[r²SCAN] L21 Ir₂MnGa: reflectance (450 nm) = 50 %, reflectance (550 nm) = 47 %, reflectance (633 nm) = 49 %, reflectance (650 nm) = 49 %
[r²SCAN] cubic Ra₂CmTaO₆ in Fm3̄m: electrons per atom (filled shells, O 2p) = 5.0, band centre from the valence band top (filled shells, O 2p) = -2.83 eV
[r²SCAN] La2Pd5Ge2 in P4/mmm: volume = 19.1 Å³ per atom
[r²SCAN] rhombohedral Sr₂EuBiO₆ in R3̄: formation energy = -2.45 eV per atom
[r²SCAN+rVV10] cubic CaAuBi: formation energy = -0.79 eV per atom
[r²SCAN] TaNbW2 in P4/mmm: width of hyperbolic range = 0.00 eV, mean interband ε2 from 800 to 2500 nm = 24
[r²SCAN] hexagonal Hf₆PtBi₂ in P6̄2m: nearest neighbours (Hf–Pt) = 2.68 Å, nearest neighbours (Hf–Bi) = 3.02 Å
[r²SCAN+rVV10] triclinic C₁₇H₁₃ClN₂O in P1̄: energy above hull = 274 meV/atom, cohesive energy = 5.18 eV/atom, density = 1.39 g/cm³
[r²SCAN] rhombohedral Th₂Fe₁₇H₃ in R3̄m: electrons per atom (filled shells, Th 6d) = 3.2, band centre from the Fermi level (filled shells, Th 6d) = -2.78 eV, electrons per atom (filled shells, Th 5f) = 0.6, band centre from the Fermi level (filled shells, Th 5f) = -1.67 eV, electrons per atom (filled shells, Fe 3d) = 6.7, band centre from the Fermi level (filled shells, Fe 3d) = -2.48 eV
[r²SCAN+rVV10] RbKPb2Cl6 in Amm2: calculated least direct gap with spin-orbit coupling = 1.85 eV
[r²SCAN] monoclinic Y₄AgSeS₂ in P2/m: elastic constant (C44) = 57.2 GPa, elastic constant (C55) = 53.9 GPa, elastic constant (C66) = 41.5 GPa, elastic constant (C15) = -22.0 GPa, elastic constant (C25) = 27.5 GPa, elastic constant (C35) = -3.1 GPa
[r²SCAN] tetragonal Ti₂Rh in I4/mmm (remark: metallic, and in good metals electrons carry most of the heat): electronic thermal conductivity by Wiedemann Franz at 300 K = 75 W/(m K), bulk over shear modulus = 1.92, longitudinal sound speed = 6.39 km/s, transverse sound speed = 3.54 km/s, mean sound speed = 3.95 km/s, Debye temperature = 474 K, minimum lattice thermal conductivity = 1.2 W/(m K) [measured: Ti2Rh (phase not stated): Debye temperature 478 K (calorimetric)]
[r²SCAN+SOC] monoclinic BaGeO₃ in C2/c: valence spin splitting = 0.00 meV, valence spin splitting coefficient α = 0.00 eV Å, conduction spin splitting = 0.00 meV, conduction spin splitting coefficient α = 0.00 eV Å
[r²SCAN] monoclinic Li₂SnSiS₄ in Cm: field gradient Vzz (Li) = 0.151 ×10²¹ V/m², field gradient's asymmetry (Li) = 0.20, quadrupole coupling size (Li) = 0.146 MHz, highest NQR line (Li) = 0.074 MHz, field gradient Vzz (Sn) = -12.1 ×10²¹ V/m², field gradient's asymmetry (Sn) = 0.11
[r²SCAN] orthorhombic BaZnOS in Cmcm: quadrupole coupling size (Zn) = 1.94 MHz, highest NQR line (Zn) = 0.573 MHz, field gradient Vzz (O) = 7.17 ×10²¹ V/m², field gradient's asymmetry (O) = 0.02, quadrupole coupling size (O) = 4.44 MHz, highest NQR line (O) = 1.33 MHz
[r²SCAN] ScB4 in P4/mbm: permittivity at 633 nm (ε1) = 4.7, permittivity at 633 nm (ε2) = 10